compound; space group; method; remark; energy of mixing ΔE_mix (reference states: Ba2IrAgN and Ca2IrAgN, both in space group P4/mmm) [meV atom⁻¹]
Ba3CaIr2Ag2N2; Fmmm; LAK; doubtful: it includes the strain energy of another functional's geometry; 49.14